[transition-state theory on PBEsol with r2SCAN+rVV10's prefactor] one Pt adatom on strained Ir(111) (εxx = εyy = +1.5%) (remark: not checked against measurements): rate per path of hopping in the easiest direction (25 °C) = 8.2e+07 s⁻¹, rate per path of hopping in the easiest direction (100 °C) = 6e+08 s⁻¹, rate per path of hopping in the easiest direction (250 °C) = 5.8e+09 s⁻¹, rate per path of hopping in the easiest direction (400 °C) = 2e+10 s⁻¹